- rhombohedral Nb2GaC (niobium gallium carbide) (space group R-3m): r2SCAN energy of formation -0.55 eV/atom
- AgAlTiSe4 (space group I-4), on the lattice of AgAlSnSe4: HSE06 mean distance to the nearest neighbour 2.442 Å, mean distance from the Ti site to its 4 nearest neighbours 2.399 Å
- cubic La3PbRu (space group Pm-3m), lattice parameters set to La3RuSn values: SOGGA Poisson's ratio (Hill average) 0.298, longitudinal speed of sound in a polycrystal 3.564 km/s, transverse speed of sound in a polycrystal 1.911 km/s, elastic Debye temperature 203.4 K
- hexagonal AlHRbSb (space group P63mc): r2SCAN calculated smallest direct gap 2.176 eV